compound	space group	method	result
Ba3Nb2O7	I4/mmm	PBEsol	density 6.65 g/cm³; states at Fermi level 0.22 per eV per atom
Bi2CdS3Cl2	C2/m, #12	r2SCAN	density 5.83 g/cm³; cohesive energy 2.88 eV/atom